DFT results

r2SCAN+rVV10 predicts that CaFe2As2 (I4/mmm) has a V/N of 18.3 Å^3/atom.